Task: estimate the rev-vdW-DF2 result for H(ads) on Ir(111) predosed with O to 7.8 atoms per nm² (in-plane cell area 1.03 nm²).
Answer: minimum adsorbate–surface H–Ir distance 1.60 Å